Hg4Cu3 [I4/mmm] by optPBE-vdW => V/N 19 Å³ per atom
BePbN2 [I-42d], on the lattice of BeGeN2 by HSE06 hybrid DFT => C33 448.0 GPa, C44 152.7 GPa, ν (Hill average) 0.393, isotropic aggregate V_P 6.701 km s⁻¹, shear sound speed (polycrystalline) 2.815 km s⁻¹, Debye temperature from elastic wave velocities 453.6 K
Sr2LaInTe4 [P2/m] by PET-OMat-S (machine-learned potential) (remark: without LO-TO splitting) => ω_max(Γ) 138 1/cm
Fe2Rh5Ni [I4/mmm] by MACE-MPA-0 (machine-learned potential) => E_f 0.0 eV atom⁻¹
FeRuPt4Ni4 [P4mm] by PET-OMat-S (machine-learned potential) => bulk modulus K 216 GPa
CdAuP [No. 194] by SCAN => near-Fermi-level density of states (DOS, window half-width ≈ 0.2 eV) 0.270 states/eV per atom
TiRuNi3Al3 [No. 38], under uniaxial strain of -1.6% in the [100] direction by HSE06 hybrid DFT => computed E_g 0.0 eV
Rb2PdSSe [Imm2] by DFT (PBEsol) => V/N 27 Å³ per atom
AuRuNiSi3 [No. 6] by HISS => computed E_g 0.0 eV
KYHfTiO6 [No. 216], 4 GPa by DFT (PBEsol) => average electron effective mass 0.49 m₀
Pd3Ni3Ag2AuSn6 [R3], +2% biaxial strain in the (10-10) plane by HSEsol => near-Fermi-level density of states (DOS, window half-width ≈ 0.4 eV) 0.263 states/eV per atom, strain-induced change in total energy 7.604 meV/atom, average in-plane stress (tensile positive) 3.522 GPa
RhCo3Ni2Pt6 [No. 139] by DFT (PBEsol) => shear sound speed (polycrystalline) 2.694 km s⁻¹, Debye temperature from elastic wave velocities 379.5 K